Computed values

Pt5ZnAs [P4/mmm]; vdW-DF-C09; density of states within about 0.4 eV of the Fermi level 0.477 states/eV per atom
PdAgZnIn [F-43m]; r²SCAN; density of states within about 0.4 eV of the Fermi level 0.282 states/eV per atom
IrNiO4 [P2/c]; r²SCAN (remark: doubtful); density of states within about 0.4 eV of the Fermi level 0.427 states/eV per atom; spin polarisation near the Fermi level -6.47 %; largest spin moment on one atom 1.130 μB
matlockite-type EuOCl; GGA-PBEsol; density of states within about 0.4 eV of the Fermi level 1.782 states/eV per atom; spin polarisation near the Fermi level 99.99 %; largest spin moment on one atom 6.093 μB
Au5Ga2Ge2 [C2/m], Zn substituting for Ga, 1 in 6; HISS; density of states within about 0.4 eV of the Fermi level 0.290 states/eV per atom
Sc3GaO [P63/mmc]; OFR2; density of states within about 0.4 eV of the Fermi level 0.793 states/eV per atom
YRh2NiB [P2/m], C substituting for B, 1 in 6; GGA-PBEsol; density of states within about 0.4 eV of the Fermi level 0.295 states/eV per atom
TaSn2 [I4/mcm], neutral antisite tantalum on the tin sublattice, supercell of 24 atoms; GGA-PBEsol; density of states within about 0.4 eV of the Fermi level 0.535 states/eV per atom
TiCu7Al5 [C2], neutral missing copper atom (site 3 of 3), supercell of 26 atoms; GGA-PBEsol; density of states within about 0.4 eV of the Fermi level 0.407 states/eV per atom
Zr2Co3Si4 [P21/c]; HSE; density of states within about 0.4 eV of the Fermi level 0.347 states/eV per atom
TiNbGaC [P-6m2]; BEEF-vdW; density of states within about 0.4 eV of the Fermi level 0.350 states/eV per atom
CoCuAl6 [Pmmm], neutral Cu-on-Co antisite, 32-atom cell; HSE; density of states within about 0.4 eV of the Fermi level 0.346 states/eV per atom
Sc4SiSe3 [I4/mmm], neutral Si-on-Se antisite (site 2 of 2), 32-atom cell; optB88-vdW; density of states within about 0.4 eV of the Fermi level 0.372 states/eV per atom
Y4PtSe2S [P2/m]; r²SCAN+SOC; density of states within about 0.4 eV of the Fermi level 0.523 states/eV per atom
Zr5Si3N [P63/mcm]; r²SCAN+SOC; density of states within about 0.4 eV of the Fermi level 0.411 states/eV per atom
Y2NiGe2 [C2/m]; HSE; density of states within about 0.4 eV of the Fermi level 0.494 states/eV per atom